formula, symmetry, system, observed, theory, calculated Eg [eV]
orthorhombic RuNiGaMg, "Pmmm, orthorhombic", -, -, PBEsol, 0.0
ZnSiN2, I-42d, -, -, M06-SX, 4.9
La4Sc4SeS, C2/m, on the lattice of La4Al4SeS, -, PBEsol, 0.0
tetragonal AgCuGa2Se4, "I-4, tetragonal", at 6 GPa, -, r²SCAN+rVV10, 0.9
tetragonal Ti3VIn2, "P4/mmm, tetragonal", at 10 GPa, -, HISS+SOC, 0.0
trigonal GeSi2, "P-3m1, trigonal", +1% biaxial strain parallel to (0001), -, GW (G₀W₀@HSE06), 1.2
orthorhombic SrMg5Pd2, "Immm, orthorhombic", -, -, HSE06, 0.0
cotunnite HfO2, Pnma, -3% uniaxial strain along [010], unstrained HfO2 (phase not stated): band gap = 5.9 eV, r2SCAN, 3.6